DFT results

Crystal	System	Method	Remark	Result
oxygen vacancy near the a-HfO2/a-In3GaZn2O8 interface	0.7 Å deep in the a-In3GaZn2O8 layer measured from interface 2, bonded to 1 Hf and 3 In	HSE06	one site in one model	net spin moment of the cell at charge +1 1 Bohr magnetons; shortest In-In distance across the vacancy in charge state +1 3.43 Å; largest Hirshfeld-projected spin on any one atom, an In atom, charge state +1 0.42 Bohr magnetons
gaseous P(NH2)⁺	doublet, cation of: amidophosphorus	ωB97X-D3(BJ)	-	E_ZPE 0.703 eV
amorphous Si3N4 with 4.3 NH2 and 4.3 NH per nm²	tricarbonyl(trimethylenemethane)ruthenium adsorbed on a full inhibitor layer of dichlorodimethylsilane (bound by SiMe2Cl2 + H* → SiC2H6Cl* + HCl; 2.6 per nm²), less one molecule per cell,, 1.16 nm² cell	rev-vdW-DF2//r2SCAN+rVV10	not checked against measurements; one patch of a glass that a learned potential made; the slab has a lower form	molecular adsorption energy, E(surface + molecule) − E(surface) − E(molecule) -0.52 eV
wurtzite AlN	Ru atom occupying an Al lattice site, charge state +1	PBEsol	from a small supercell, whose images affect the defect strongly	minimum principal value of the onsite force-constant tensor Φ_ii of the ruthenium atom 12.1 eV/Å²; on-site IFC of Ru (intermediate axis) 27.7 eV/Å²; maximum principal value of the onsite force-constant tensor Φ_ii of the ruthenium atom 27.7 eV/Å²